Relaxed structures from a DFT study of interstitial H near the interface of pseudomorphic Al0.5Ga0.5N on GaN(0001)

They can include metastable forms and reference structures, such as a clean host or a free molecule. Learned potentials proposed many of the starting structures, and made any amorphous part.

A periodic cell (Al40Ga120HN160, charge -1), relaxed in r2SCAN:
321
Lattice="12.7344 0 0 0 11.0283 0 0 0 25.6158" pbc="T T T"
N 0.005 1.841 0.719
N 3.186 1.841 0.678
N 6.371 1.843 0.724
N 9.552 1.839 0.674
N 1.594 4.596 0.677
N 4.78 4.599 0.727
N 7.959 4.596 0.677
N 11.147 4.596 0.722
N 0.002 7.352 0.675
N 3.189 7.354 0.722
N 6.367 7.352 0.677
N 9.554 7.354 0.72
N 1.598 10.113 0.722
N 4.777 10.112 0.677
N 7.962 10.113 0.722
N 11.144 10.111 0.674
Ga 1.6 0.926 1.349
Ga 4.773 0.919 1.34
Ga 7.967 0.927 1.349
Ga 11.14 0.919 1.335
Ga 0.01 3.68 1.35
Ga 3.181 3.677 1.343
Ga 9.546 3.674 1.338
Ga 1.59 6.431 1.338
Ga 7.955 6.431 1.338
Ga 11.151 6.437 1.347
Ga 3.193 9.194 1.349
Ga 6.363 9.188 1.337
Ga 9.559 9.196 1.346
Ga 12.732 9.189 1.334
Ga 6.375 3.683 1.355
Ga 4.784 6.439 1.356
N 1.597 0.927 3.296
N 4.776 0.922 3.295
N 7.962 0.927 3.296
N 11.143 0.922 3.287
N 0.009 3.675 3.298
N 3.185 3.68 3.298
N 6.372 3.682 3.305
N 9.547 3.673 3.29
N 1.595 6.433 3.29
N 4.78 6.438 3.306
N 7.957 6.433 3.29
N 11.147 6.432 3.293
N 0.003 9.192 3.284
N 3.192 9.19 3.297
N 6.364 9.188 3.289
N 9.553 9.194 3.292
Ga 0 1.836 3.94
Ga 3.187 1.843 3.942
Ga 6.369 1.843 3.938
Ga 9.556 1.837 3.943
Ga 1.593 4.6 3.946
Ga 4.777 4.599 3.942
Ga 7.965 4.6 3.946
Ga 11.144 4.588 3.925
Ga 0.004 7.354 3.93
Ga 3.183 7.353 3.943
Ga 6.373 7.354 3.946
Ga 9.552 7.353 3.927
Ga 1.599 10.114 3.923
Ga 4.779 10.112 3.94
Ga 7.955 10.114 3.923
Ga 11.146 10.113 3.929
N -0.001 1.83 5.893
N 3.188 1.848 5.894
N 6.368 1.848 5.892
N 9.556 1.83 5.894
N 1.59 4.602 5.899
N 4.778 4.602 5.895
N 7.966 4.602 5.899
N 11.145 4.573 5.866
N 0.002 7.353 5.872
N 3.181 7.353 5.897
N 6.375 7.353 5.899
N 9.554 7.353 5.87
N 1.611 10.12 5.865
N 4.778 10.115 5.891
N 7.944 10.12 5.864
N 11.145 10.108 5.87
Ga 1.596 0.92 6.529
Ga 4.778 0.926 6.531
Ga 7.959 0.92 6.529
Ga -0.001 3.669 6.532
Ga 3.184 3.686 6.536
Ga 6.372 3.686 6.536
Ga 9.556 3.669 6.533
Ga 4.778 6.441 6.538
Ga 11.145 6.416 6.502
Ga 0.015 9.199 6.501
Ga 3.185 9.194 6.529
Ga 6.37 9.195 6.53
Ga 9.539 9.199 6.5
Ga 11.145 0.9 6.553
Ga 1.578 6.444 6.554
Ga 7.979 6.444 6.555
N 11.145 6.344 8.416
N 0.075 9.232 8.414
N 9.479 9.233 8.415
N 1.608 0.932 8.485
N 4.778 0.93 8.487
N 7.946 0.932 8.485
N 11.145 0.874 8.504
N 0.009 3.65 8.488
N 3.184 3.693 8.489
N 6.371 3.693 8.492
N 9.546 3.651 8.486
N 4.777 6.444 8.493
N 1.559 6.454 8.504
N 7.997 6.455 8.505
N 3.2 9.194 8.485
N 6.355 9.194 8.483
Ga 9.563 1.813 9.12
Ga 12.727 1.811 9.122
Ga 3.187 1.854 9.119
Ga 6.368 1.853 9.121
Ga 1.58 4.615 9.119
Ga 4.777 4.608 9.123
Ga 7.978 4.615 9.119
Ga 11.144 4.567 9.106
Ga 3.165 7.353 9.121
Ga 6.391 7.355 9.119
Ga 1.61 10.119 9.107
Ga 4.779 10.114 9.119
Ga 7.942 10.12 9.107
Ga 9.661 7.414 9.155
Ga 12.631 7.413 9.151
Ga 11.145 9.985 9.152
H 11.142 8.27 9.787
N 0.004 1.847 11.087
N 3.189 1.838 11.078
N 6.365 1.836 11.084
N 9.551 1.85 11.081
N 1.604 4.593 11.08
N 4.775 4.595 11.086
N 7.955 4.593 11.08
N 11.142 4.599 11.078
N 0.046 7.331 11.134
N 9.509 7.329 11.142
N 3.19 7.353 11.085
N 6.365 7.355 11.08
N 1.59 10.109 11.077
N 4.78 10.112 11.079
N 7.961 10.109 11.077
N 11.147 10.161 11.135
Ga 1.592 0.919 11.704
Ga 4.776 0.917 11.715
Ga 7.966 0.919 11.704
Ga 11.143 0.944 11.734
Ga 0.005 3.686 11.703
Ga 3.185 3.672 11.716
Ga 6.37 3.674 11.706
Ga 9.55 3.684 11.713
Ga 1.612 6.423 11.733
Ga 4.779 6.438 11.706
Ga 7.94 6.423 11.734
Ga 11.146 6.447 11.708
Ga 3.183 9.192 11.704
Ga 6.372 9.19 11.714
Ga 9.564 9.187 11.708
Ga 12.725 9.185 11.718
N 1.626 0.94 13.665
N 4.747 0.901 13.688
N 7.993 0.94 13.665
N 11.114 0.918 13.708
N 0.036 3.7 13.666
N 3.157 3.657 13.69
N 6.399 3.693 13.666
N 9.52 3.663 13.69
N 1.575 6.411 13.708
N 7.918 6.411 13.709
N 4.809 6.453 13.667
N 11.176 6.451 13.675
N 3.218 9.21 13.664
N 6.338 9.173 13.689
N 9.582 9.212 13.675
N 12.708 9.176 13.698
Ga 0.006 1.846 14.279
Al 3.187 1.838 14.264
Ga 6.37 1.839 14.275
Al 9.552 1.845 14.269
Al 1.597 4.595 14.27
Ga 4.779 4.597 14.276
Al 7.959 4.595 14.27
Ga 11.146 4.599 14.276
Al 0.006 7.353 14.261
Ga 3.19 7.355 14.281
Al 6.367 7.354 14.27
Ga 9.551 7.353 14.272
Ga 1.595 10.112 14.276
Al 4.778 10.11 14.263
Ga 7.963 10.112 14.276
Al 11.146 10.116 14.261
N 3.154 1.82 16.163
N 9.517 1.823 16.168
N 0.035 1.858 16.244
N 6.398 1.857 16.239
N 1.562 4.575 16.169
N 4.807 4.614 16.24
N 7.927 4.575 16.169
N 11.175 4.612 16.242
N 6.334 7.337 16.169
N 12.705 7.334 16.165
N 3.218 7.373 16.244
N 9.581 7.371 16.24
N 1.626 10.129 16.241
N 4.745 10.092 16.163
N 7.989 10.13 16.241
N 11.112 10.093 16.165
Al 1.599 0.923 16.8
Ga 4.77 0.916 16.803
Al 7.964 0.923 16.801
Ga 11.137 0.917 16.801
Al 0.006 3.68 16.802
Ga 3.179 3.672 16.805
Al 6.373 3.679 16.801
Ga 9.545 3.674 16.806
Ga 1.587 6.431 16.802
Al 4.782 6.438 16.802
Ga 7.953 6.431 16.802
Al 11.149 6.438 16.796
Al 3.191 9.196 16.8
Ga 6.361 9.189 16.805
Al 9.557 9.194 16.796
Ga 12.729 9.188 16.8
N 1.63 0.942 18.696
N 7.996 0.942 18.697
N 0.037 3.699 18.698
N 6.404 3.698 18.697
N 4.813 6.455 18.698
N 11.18 6.456 18.694
N 3.222 9.213 18.697
N 9.588 9.213 18.694
N 4.745 0.902 18.766
N 11.113 0.903 18.765
N 3.154 3.659 18.767
N 9.521 3.66 18.768
N 1.563 6.416 18.766
N 7.929 6.416 18.766
N 6.337 9.174 18.767
N 12.705 9.174 18.764
Ga 0.01 1.844 19.332
Al 3.182 1.837 19.333
Ga 6.377 1.844 19.333
Al 9.549 1.838 19.331
Al 1.59 4.595 19.332
Ga 4.785 4.601 19.334
Al 7.957 4.595 19.332
Ga 11.152 4.602 19.332
Ga 3.193 7.359 19.332
Al 6.365 7.352 19.332
Ga 9.561 7.359 19.33
Al 12.732 7.352 19.33
Ga 1.601 10.115 19.332
Al 4.773 10.109 19.333
Ga 7.969 10.115 19.332
Al 11.141 10.109 19.329
N 3.151 1.819 21.225
N 9.517 1.819 21.224
N 1.559 4.576 21.224
N 7.925 4.576 21.224
N 6.334 7.334 21.224
N 12.701 7.333 21.223
N 4.742 10.091 21.225
N 11.11 10.09 21.223
N 0.034 1.858 21.294
N 6.401 1.858 21.295
N 4.809 4.615 21.295
N 11.176 4.615 21.294
N 3.218 7.372 21.294
N 9.585 7.372 21.293
N 1.626 10.13 21.294
N 7.993 10.13 21.294
Al 1.599 0.924 21.864
Ga 4.769 0.916 21.864
Al 7.966 0.924 21.864
Ga 11.136 0.916 21.861
Al 0.007 3.681 21.863
Ga 3.178 3.673 21.864
Al 6.374 3.681 21.865
Ga 9.544 3.673 21.862
Ga 1.586 6.43 21.862
Al 4.782 6.438 21.864
Ga 7.953 6.43 21.862
Al 11.149 6.438 21.863
Al 3.191 9.195 21.864
Ga 6.361 9.187 21.863
Al 9.558 9.195 21.863
Ga 12.728 9.187 21.861
N 1.632 0.943 23.757
N 4.744 0.902 23.821
N 7.997 0.943 23.757
N 11.111 0.901 23.818
N 0.039 3.699 23.756
N 3.153 3.659 23.821
N 6.405 3.7 23.758
N 9.519 3.659 23.819
N 1.561 6.415 23.82
N 7.927 6.415 23.82
N 4.814 6.456 23.757
N 11.181 6.456 23.756
N 3.223 9.213 23.757
N 6.335 9.172 23.82
N 9.589 9.213 23.756
N 12.703 9.172 23.819
Ga 0.008 1.843 24.388
Al 3.184 1.839 24.399
Ga 6.375 1.844 24.392
Al 9.55 1.839 24.396
Al 1.592 4.595 24.398
Ga 4.783 4.601 24.393
Al 7.958 4.595 24.398
Ga 11.15 4.599 24.39
Al 0 7.352 24.396
Ga 3.192 7.357 24.39
Al 6.367 7.352 24.398
Ga 9.558 7.357 24.389
Ga 1.6 10.115 24.39
Al 4.775 10.11 24.398
Ga 7.966 10.115 24.39
Al 11.142 10.11 24.396

A periodic cell (Al40Ga120HN160, net moment 1 μB), relaxed in r2SCAN:
321
Lattice="12.7344 0 0 0 11.0283 0 0 0 25.6158" pbc="T T T"
N 3.181 1.837 0.671
N 6.37 1.839 0.718
N 9.548 1.838 0.675
N 12.733 1.839 0.719
N 1.587 4.597 0.679
N 4.777 4.598 0.725
N 7.958 4.594 0.673
N 11.141 4.596 0.718
N 3.184 7.354 0.728
N 6.364 7.351 0.678
N 9.552 7.356 0.718
N 12.732 7.351 0.678
N 1.594 10.111 0.725
N 4.771 10.109 0.678
N 7.962 10.113 0.718
N 11.137 10.111 0.673
Ga 1.595 0.927 1.337
Ga 4.77 0.921 1.325
Ga 7.965 0.923 1.342
Ga 11.135 0.917 1.33
Ga 0 3.679 1.338
Ga 3.177 3.671 1.322
Ga 6.376 3.679 1.337
Ga 9.544 3.673 1.331
Ga 1.586 6.432 1.334
Ga 4.779 6.438 1.346
Ga 7.956 6.429 1.325
Ga 11.143 6.435 1.338
Ga 3.188 9.194 1.346
Ga 6.365 9.19 1.322
Ga 9.555 9.194 1.342
Ga 12.724 9.19 1.323
N 1.591 0.928 3.29
N 4.774 0.925 3.282
N 7.962 0.921 3.296
N 11.138 0.919 3.289
N 3.18 3.67 3.279
N 6.375 3.676 3.29
N 9.548 3.675 3.29
N 12.729 3.676 3.29
N 1.59 6.434 3.305
N 4.775 6.436 3.312
N 7.962 6.43 3.282
N 11.139 6.432 3.29
N 3.184 9.191 3.312
N 6.371 9.194 3.279
N 9.552 9.191 3.296
N 12.725 9.193 3.279
Ga 3.184 1.836 3.926
Ga 6.37 1.838 3.923
Ga 9.551 1.84 3.931
Ga 12.728 1.839 3.923
Ga 1.589 4.58 3.908
Ga 4.776 4.579 3.903
Ga 7.962 4.596 3.928
Ga 11.138 4.595 3.925
Ga 3.182 7.353 3.931
Ga 6.383 7.36 3.907
Ga 9.549 7.353 3.923
Ga 12.719 7.36 3.908
Ga 1.576 10.119 3.903
Ga 4.79 10.12 3.907
Ga 7.962 10.112 3.925
Ga 11.138 10.113 3.928
N 3.182 1.835 5.885
N 6.373 1.838 5.883
N 9.55 1.84 5.888
N 12.725 1.838 5.883
N 1.585 4.568 5.864
N 4.779 4.566 5.861
N 7.959 4.598 5.887
N 11.14 4.598 5.885
N 6.394 7.364 5.862
N 9.55 7.356 5.883
N 12.708 7.364 5.864
N 1.567 10.129 5.861
N 4.798 10.129 5.862
N 7.961 10.111 5.884
N 11.138 10.111 5.886
N 3.183 7.354 5.958
Ga 1.518 6.392 6.437
Ga 4.85 6.39 6.433
Ga 3.182 9.279 6.433
Ga 1.582 0.933 6.522
Ga 4.783 0.933 6.522
Ga 7.962 0.918 6.523
Ga 11.137 0.919 6.524
Ga 3.183 3.67 6.517
Ga 6.378 3.667 6.522
Ga 9.55 3.676 6.524
Ga 12.721 3.667 6.523
Ga 7.971 6.433 6.523
Ga 11.128 6.433 6.523
Ga 6.374 9.196 6.517
Ga 9.549 9.191 6.523
Ga 12.725 9.196 6.518
N 1.556 6.413 8.426
N 4.816 6.41 8.424
Ga 3.189 7.356 8.432
N 3.183 9.239 8.424
N 1.589 0.92 8.483
N 4.776 0.921 8.48
N 7.958 0.918 8.483
N 11.141 0.919 8.481
N 0 3.678 8.484
N 3.183 3.679 8.477
N 6.366 3.677 8.483
N 9.55 3.677 8.481
N 7.959 6.435 8.481
N 11.143 6.435 8.484
N 0.002 9.189 8.477
N 6.364 9.19 8.476
N 9.55 9.19 8.483
Ga 3.183 1.837 9.117
Ga 6.368 1.838 9.12
Ga 9.55 1.839 9.118
Ga 12.729 1.838 9.12
Ga 1.593 4.588 9.119
Ga 4.772 4.585 9.12
Ga 7.96 4.596 9.118
Ga 11.139 4.595 9.121
Ga 6.375 7.359 9.118
Ga 9.549 7.353 9.12
Ga 12.729 7.359 9.119
Ga 1.58 10.113 9.12
Ga 4.785 10.115 9.118
Ga 7.959 10.11 9.12
Ga 11.14 10.112 9.118
H 3.127 7.322 10.341
N 3.183 1.843 11.076
N 6.363 1.836 11.08
N 9.55 1.838 11.075
N 12.727 1.835 11.08
N 1.589 4.6 11.077
N 4.769 4.597 11.08
N 7.958 4.597 11.076
N 11.137 4.594 11.082
N 0.002 7.351 11.077
N 6.361 7.352 11.075
N 9.544 7.353 11.08
N 1.589 10.107 11.08
N 4.77 10.109 11.075
N 7.95 10.105 11.081
N 11.144 10.108 11.075
N 3.171 7.347 11.351
Ga 1.587 0.927 11.711
Ga 4.773 0.925 11.722
Ga 7.959 0.918 11.71
Ga 11.136 0.916 11.721
Ga 3.178 3.676 11.728
Ga 6.371 3.672 11.711
Ga 9.545 3.673 11.721
Ga 12.727 3.671 11.712
Ga 7.96 6.431 11.722
Ga 11.133 6.433 11.712
Ga 6.362 9.19 11.727
Ga 9.549 9.192 11.711
Ga 12.729 9.189 11.727
Ga 1.523 6.395 11.795
Ga 4.828 6.402 11.771
Ga 3.181 9.255 11.771
N 1.62 0.938 13.666
N 4.743 0.901 13.691
N 7.989 0.937 13.664
N 11.109 0.9 13.689
N 0.03 3.694 13.666
N 3.149 3.659 13.695
N 6.396 3.694 13.665
N 9.517 3.659 13.689
N 1.545 6.407 13.736
N 4.814 6.445 13.704
N 7.925 6.417 13.69
N 11.171 6.453 13.666
N 3.213 9.22 13.704
N 6.332 9.171 13.694
N 9.58 9.209 13.665
N 12.702 9.171 13.694
Al 3.181 1.837 14.274
Ga 6.369 1.839 14.284
Al 9.549 1.838 14.27
Ga 12.731 1.838 14.284
Al 1.586 4.584 14.293
Ga 4.777 4.585 14.302
Al 7.957 4.595 14.272
Ga 11.141 4.596 14.284
Ga 3.183 7.353 14.303
Al 6.373 7.355 14.29
Ga 9.549 7.354 14.284
Al 12.721 7.355 14.293
Ga 1.583 10.117 14.302
Al 4.78 10.116 14.29
Ga 7.96 10.111 14.284
Al 11.139 10.11 14.272
N 3.148 1.818 16.169
N 9.515 1.819 16.165
N 0.027 1.855 16.243
N 6.395 1.856 16.242
N 1.556 4.571 16.181
N 7.923 4.577 16.166
N 11.17 4.613 16.243
N 6.335 7.335 16.179
N 12.695 7.336 16.181
N 9.578 7.37 16.243
N 4.744 10.092 16.179
N 7.987 10.127 16.242
N 11.107 10.091 16.167
N 4.803 4.609 16.254
N 3.211 7.37 16.254
N 1.616 10.129 16.254
Al 1.593 0.924 16.812
Ga 4.766 0.917 16.816
Al 7.962 0.922 16.806
Ga 11.131 0.915 16.811
Al -0.001 3.677 16.812
Ga 3.174 3.668 16.821
Al 6.372 3.678 16.811
Ga 9.54 3.671 16.81
Ga 1.579 6.428 16.818
Al 4.779 6.435 16.813
Ga 7.951 6.428 16.816
Al 11.142 6.435 16.812
Al 3.186 9.195 16.814
Ga 6.361 9.188 16.819
Al 9.553 9.193 16.807
Ga 12.72 9.188 16.82
N 1.625 0.941 18.703
N 7.992 0.94 18.698
N 0.032 3.696 18.703
N 6.401 3.696 18.702
N 4.809 6.454 18.704
N 11.174 6.453 18.703
N 3.217 9.212 18.704
N 9.584 9.211 18.7
N 4.741 0.902 18.773
N 11.108 0.9 18.769
N 3.15 3.657 18.776
N 9.516 3.658 18.768
N 1.557 6.415 18.774
N 7.926 6.414 18.772
N 6.334 9.173 18.775
N 12.699 9.173 18.775
Ga 0.004 1.843 19.34
Al 3.177 1.836 19.342
Ga 6.374 1.843 19.34
Al 9.544 1.836 19.336
Al 1.585 4.592 19.34
Ga 4.782 4.6 19.341
Al 7.953 4.593 19.339
Ga 11.147 4.599 19.34
Al 6.361 7.35 19.34
Al 12.727 7.35 19.34
Ga 3.189 7.357 19.341
Ga 9.556 7.357 19.34
Ga 1.597 10.115 19.341
Al 4.769 10.107 19.34
Ga 7.966 10.115 19.339
Al 11.135 10.108 19.339
N 3.146 1.818 21.231
N 9.513 1.818 21.226
N 1.554 4.575 21.23
N 7.922 4.575 21.228
N 6.33 7.332 21.23
N 12.697 7.332 21.23
N 4.738 10.089 21.23
N 11.105 10.089 21.228
N 0.029 1.857 21.299
N 6.397 1.857 21.298
N 4.805 4.614 21.3
N 11.172 4.614 21.299
N 3.213 7.371 21.3
N 9.58 7.371 21.299
N 1.621 10.128 21.3
N 7.989 10.128 21.298
Al 1.594 0.922 21.867
Ga 4.766 0.914 21.866
Al 7.962 0.923 21.865
Ga 11.131 0.915 21.864
Al 0.003 3.679 21.867
Ga 3.173 3.672 21.866
Al 6.37 3.679 21.866
Ga 9.54 3.671 21.864
Ga 1.581 6.429 21.867
Al 4.778 6.437 21.868
Ga 7.948 6.428 21.865
Al 11.145 6.436 21.867
Al 3.186 9.193 21.868
Ga 6.357 9.186 21.866
Al 9.553 9.194 21.866
Ga 12.723 9.186 21.866
N 1.626 0.94 23.759
N 4.74 0.899 23.822
N 7.995 0.941 23.757
N 11.106 0.9 23.82
N 0.035 3.698 23.759
N 3.148 3.658 23.824
N 6.402 3.698 23.759
N 9.515 3.656 23.82
N 1.557 6.415 23.824
N 7.923 6.414 23.822
N 4.809 6.456 23.761
N 11.178 6.455 23.759
N 3.218 9.211 23.761
N 6.332 9.171 23.824
N 9.586 9.212 23.757
N 12.699 9.171 23.824
Ga 0.003 1.841 24.385
Al 3.179 1.837 24.392
Ga 6.372 1.841 24.385
Al 9.547 1.837 24.395
Al 1.587 4.595 24.396
Ga 4.78 4.6 24.388
Al 7.956 4.594 24.393
Ga 11.145 4.598 24.385
Ga 3.187 7.356 24.39
Al 6.363 7.351 24.396
Ga 9.555 7.357 24.385
Al 12.73 7.351 24.396
Ga 1.596 10.113 24.388
Al 4.771 10.108 24.396
Ga 7.964 10.114 24.385
Al 11.137 10.109 24.393

A periodic cell (Al40Ga120HN160, net moment 1 μB), relaxed in r2SCAN:
321
Lattice="12.7344 0 0 0 11.0283 0 0 0 25.6158" pbc="T T T"
N 0.002 1.84 0.723
N 3.182 1.838 0.677
N 6.37 1.84 0.723
N 9.549 1.838 0.678
N 1.591 4.595 0.677
N 4.778 4.597 0.723
N 7.958 4.595 0.677
N 11.144 4.597 0.723
N 3.186 7.354 0.723
N 6.366 7.352 0.677
N 9.553 7.354 0.723
N 12.733 7.352 0.677
N 1.594 10.111 0.723
N 4.774 10.109 0.677
N 7.961 10.112 0.723
N 11.141 10.109 0.677
Ga 1.597 0.923 1.345
Ga 4.771 0.917 1.333
Ga 7.965 0.923 1.346
Ga 11.137 0.917 1.333
Ga 0.006 3.68 1.345
Ga 3.179 3.674 1.333
Ga 6.373 3.68 1.346
Ga 9.546 3.674 1.333
Ga 1.587 6.431 1.333
Ga 4.781 6.437 1.345
Ga 7.954 6.431 1.333
Ga 11.148 6.437 1.345
Ga 3.189 9.194 1.345
Ga 6.362 9.188 1.333
Ga 9.556 9.194 1.345
Ga 12.729 9.188 1.333
N 1.594 0.922 3.299
N 4.774 0.919 3.292
N 7.961 0.921 3.3
N 11.14 0.919 3.292
N 0.002 3.678 3.299
N 3.182 3.676 3.291
N 6.37 3.678 3.3
N 9.549 3.676 3.292
N 1.59 6.433 3.291
N 4.778 6.435 3.299
N 7.957 6.433 3.292
N 11.144 6.435 3.299
N 3.186 9.193 3.299
N 6.366 9.19 3.292
N 9.552 9.193 3.299
N 12.732 9.19 3.292
Ga -0.001 1.839 3.927
Ga 3.185 1.84 3.93
Ga 6.367 1.838 3.928
Ga 9.552 1.839 3.932
Ga 1.593 4.596 3.93
Ga 4.775 4.595 3.927
Ga 7.96 4.596 3.931
Ga 11.142 4.595 3.927
Ga 0.001 7.354 3.929
Ga 3.183 7.353 3.926
Ga 6.369 7.354 3.93
Ga 9.55 7.353 3.927
Ga 1.591 10.11 3.926
Ga 4.777 10.111 3.93
Ga 7.958 10.11 3.928
Ga 11.143 10.111 3.93
N 3.185 1.84 5.886
N 6.367 1.838 5.886
N 9.551 1.839 5.888
N 12.733 1.84 5.884
N 1.592 4.595 5.886
N 4.776 4.595 5.884
N 7.959 4.596 5.888
N 11.142 4.594 5.884
N 0 7.353 5.885
N 3.184 7.353 5.883
N 6.369 7.354 5.886
N 9.549 7.354 5.884
N 1.592 10.111 5.884
N 4.777 10.111 5.886
N 7.959 10.11 5.886
N 11.142 10.111 5.886
Ga 1.591 0.922 6.516
Ga 4.776 0.92 6.521
Ga 7.959 0.919 6.521
Ga 11.143 0.92 6.521
Ga -0.001 3.677 6.52
Ga 3.184 3.678 6.521
Ga 6.367 3.676 6.521
Ga 9.551 3.676 6.521
Ga 1.592 6.433 6.516
Ga 4.777 6.433 6.516
Ga 7.959 6.434 6.521
Ga 11.14 6.433 6.516
Ga -0.001 9.192 6.516
Ga 3.184 9.191 6.516
Ga 6.367 9.191 6.521
Ga 9.55 9.191 6.521
N 1.591 0.926 8.473
N 4.775 0.919 8.478
N 7.958 0.919 8.48
N 11.143 0.92 8.478
N -0.001 3.678 8.479
N 3.184 3.679 8.477
N 6.367 3.675 8.479
N 9.55 3.675 8.477
N 1.592 6.434 8.471
N 4.78 6.431 8.472
N 7.959 6.433 8.477
N 11.137 6.431 8.472
N -0.001 9.192 8.471
N 3.184 9.191 8.473
N 6.367 9.191 8.478
N 9.55 9.191 8.48
Ga 3.185 1.841 9.111
Ga 6.366 1.837 9.114
Ga 9.552 1.838 9.112
Ga 12.733 1.84 9.113
Ga 1.593 4.598 9.111
Ga 4.775 4.595 9.113
Ga 7.96 4.596 9.111
Ga 11.14 4.595 9.113
Ga 3.186 7.35 9.099
Ga 6.369 7.353 9.11
Ga 9.549 7.352 9.113
Ga 12.731 7.351 9.096
Ga 1.591 10.114 9.099
Ga 4.775 10.11 9.112
Ga 7.958 10.109 9.114
Ga 11.145 10.11 9.111
N 3.203 7.339 11.049
N 12.713 7.341 11.043
N 1.589 10.135 11.049
N 3.188 1.845 11.067
N 6.365 1.835 11.073
N 9.552 1.837 11.068
N 12.729 1.843 11.072
N 1.594 4.601 11.069
N 4.776 4.591 11.072
N 7.961 4.596 11.067
N 11.136 4.591 11.072
N 6.373 7.354 11.066
N 9.544 7.352 11.072
N 4.775 10.11 11.069
N 7.956 10.107 11.073
N 11.147 10.11 11.069
Ga 1.593 0.931 11.698
Ga 4.772 0.918 11.711
Ga 7.96 0.919 11.701
Ga 11.141 0.918 11.711
Ga 0 3.681 11.701
Ga 3.182 3.679 11.711
Ga 6.37 3.675 11.7
Ga 9.547 3.673 11.711
Ga 1.589 6.442 11.706
Ga 4.785 6.43 11.698
Ga 7.957 6.432 11.711
Ga 11.135 6.43 11.698
Ga 0.005 9.186 11.706
Ga 3.177 9.188 11.697
Ga 6.364 9.189 11.711
Ga 9.553 9.191 11.701
H 1.589 8.271 12.53
N 1.623 0.939 13.654
N 4.748 0.904 13.679
N 7.99 0.939 13.655
N 11.108 0.905 13.679
N 0.03 3.692 13.656
N 3.155 3.655 13.679
N 6.4 3.697 13.655
N 9.519 3.66 13.678
N 1.561 6.396 13.699
N 7.928 6.416 13.679
N 4.808 6.452 13.654
N 11.174 6.452 13.654
N 3.232 9.219 13.674
N 6.339 9.173 13.679
N 9.579 9.21 13.655
N 12.686 9.183 13.699
Ga -0.001 1.837 14.273
Al 3.186 1.837 14.261
Ga 6.37 1.843 14.273
Al 9.549 1.842 14.261
Al 1.593 4.58 14.268
Ga 4.777 4.596 14.273
Al 7.959 4.597 14.26
Ga 11.144 4.596 14.273
Ga 3.19 7.351 14.281
Al 6.368 7.354 14.261
Ga 9.552 7.354 14.273
Al 12.73 7.351 14.269
Ga 1.593 10.116 14.281
Al 4.789 10.117 14.267
Ga 7.96 10.112 14.273
Al 11.13 10.118 14.267
N 3.151 1.818 16.157
N 9.517 1.821 16.157
N 0.029 1.855 16.232
N 6.398 1.857 16.232
N 1.559 4.571 16.162
N 4.805 4.613 16.232
N 7.926 4.578 16.156
N 11.172 4.613 16.232
N 6.334 7.334 16.157
N 12.7 7.333 16.162
N 3.215 7.369 16.237
N 9.58 7.371 16.232
N 1.622 10.128 16.237
N 4.747 10.093 16.162
N 7.989 10.128 16.233
N 11.105 10.094 16.162
Al 1.596 0.924 16.8
Ga 4.769 0.917 16.804
Al 7.963 0.923 16.798
Ga 11.133 0.917 16.804
Al 0.003 3.678 16.799
Ga 3.178 3.67 16.804
Al 6.372 3.68 16.797
Ga 9.542 3.673 16.802
Ga 1.584 6.427 16.802
Al 4.781 6.436 16.799
Ga 7.951 6.43 16.802
Al 11.146 6.436 16.799
Al 3.19 9.195 16.798
Ga 6.361 9.186 16.804
Al 9.553 9.194 16.8
Ga 12.724 9.188 16.802
N 1.627 0.941 18.693
N 7.994 0.94 18.691
N 0.034 3.697 18.693
N 6.403 3.698 18.691
N 4.811 6.454 18.692
N 11.177 6.454 18.692
N 3.219 9.212 18.692
N 9.585 9.211 18.693
N 4.744 0.902 18.763
N 11.11 0.902 18.763
N 3.152 3.658 18.763
N 9.518 3.659 18.761
N 1.56 6.415 18.762
N 7.927 6.416 18.761
N 6.336 9.172 18.763
N 12.702 9.173 18.762
Ga 0.007 1.843 19.333
Al 3.179 1.836 19.332
Ga 6.375 1.844 19.332
Al 9.546 1.837 19.331
Al 1.587 4.593 19.331
Ga 4.784 4.6 19.332
Al 7.955 4.594 19.331
Ga 11.15 4.6 19.332
Ga 3.191 7.357 19.331
Al 6.363 7.35 19.332
Ga 9.558 7.357 19.333
Al 12.73 7.35 19.33
Ga 1.599 10.114 19.331
Al 4.771 10.108 19.331
Ga 7.967 10.115 19.333
Al 11.138 10.108 19.331
N 3.148 1.818 21.223
N 9.515 1.819 21.223
N 1.556 4.575 21.223
N 7.924 4.576 21.222
N 6.332 7.332 21.223
N 12.699 7.332 21.222
N 4.74 10.09 21.223
N 11.107 10.09 21.223
N 0.032 1.857 21.294
N 6.399 1.857 21.293
N 4.807 4.614 21.293
N 11.174 4.614 21.293
N 3.215 7.371 21.293
N 9.582 7.371 21.293
N 1.623 10.128 21.293
N 7.99 10.129 21.293
Al 1.597 0.922 21.863
Ga 4.767 0.915 21.862
Al 7.964 0.923 21.863
Ga 11.134 0.915 21.862
Al 0.005 3.68 21.863
Ga 3.175 3.672 21.862
Al 6.372 3.68 21.863
Ga 9.542 3.672 21.862
Ga 1.583 6.429 21.861
Al 4.78 6.437 21.863
Ga 7.95 6.429 21.862
Al 11.147 6.437 21.863
Al 3.188 9.194 21.863
Ga 6.359 9.186 21.862
Al 9.555 9.194 21.863
Ga 12.726 9.186 21.861
N 1.628 0.941 23.757
N 4.742 0.9 23.82
N 7.995 0.941 23.757
N 11.108 0.9 23.82
N 0.036 3.698 23.757
N 3.15 3.657 23.82
N 6.404 3.698 23.757
N 9.517 3.657 23.82
N 1.558 6.414 23.82
N 7.925 6.414 23.82
N 4.812 6.455 23.757
N 11.179 6.455 23.757
N 3.22 9.212 23.757
N 6.333 9.171 23.82
N 9.587 9.212 23.757
N 12.7 9.171 23.82
Ga 0.005 1.842 24.387
Al 3.181 1.837 24.395
Ga 6.373 1.842 24.388
Al 9.548 1.838 24.396
Al 1.589 4.595 24.395
Ga 4.781 4.599 24.387
Al 7.957 4.595 24.396
Ga 11.148 4.599 24.387
Ga 3.189 7.356 24.387
Al 6.365 7.352 24.395
Ga 9.556 7.356 24.387
Al 12.732 7.352 24.395
Ga 1.597 10.113 24.387
Al 4.773 10.109 24.395
Ga 7.964 10.113 24.387
Al 11.14 10.109 24.395
